HSE06 predicts that Rb2KNb3O9 [P3m1] (at 3 GPa) has an atomic volume of 13.0 Å³ per atom.

r2SCAN-L gives FeCr₄ [I4/m] (remark: doubtful: it includes the strain energy of another functional's geometry) an enthalpy of formation of 0.15 eV atom⁻¹.

HSE06 predicts that Ni₉Y₂Mg [R3m] has a net spin moment of 0.27 μ_B/atom.

r2SCAN+rVV10 gives NbCrBa₂O₆ [Fm3̄m] (+1.6% uniaxial strain along [111]) (remark: not the ground state) a theoretical energy band gap of 1.66 eV.

r2SCAN gives SnGaTi₄ [P6̄m2] a lattice constant a of 4.625 Å, a c-axis length of 5.554 Å, a ρ of 6.130 g/cm3, an average nearest-neighbor distance of 2.692 Å, a smallest first-neighbour distance of tin of 2.670 Å and a longest Sn bond length in the first coordination shell of 3.020 Å.

r2SCAN+D3(BJ) predicts that cyclododecasulfur (S) has a harmonic average of the effective mass of holes over crystal directions of 1.134 m0.

MACE-MPA-0 (machine-learned potential) gives TaCu5 [P4/mmm] an elastic stiffness constant C44 of 85.90 GPa, a VRH Poisson's ratio of 0.340, a polycrystalline longitudinal sound velocity of 4.219 km/s, a polycrystalline transverse sound velocity of 2.076 km/s and an elastic Debye temperature θD of 295.0 K.

r2SCAN predicts that Sc5GeTe4 [I4/m] (+4.5% shear strain between [100] and [001]) has a density of states within about 0.2 eV of the Fermi energy of 0.612 states/eV per atom, an elastic strain energy of 4.637 meV atom⁻¹ and a shear stress σs of 1.319 GPa.